Computed values

At the RPBE level, F at the Σ11(332)[11̄0] STGB in bcc Mo (1.07 at/nm² of solute) (remark: the same calculation in r2SCAN missed its lab check) shows a segregation energy at the most favorable segregation site, referenced to the lowest-energy bulk Mo site (negative means segregation is favorable) of -2.09 eV.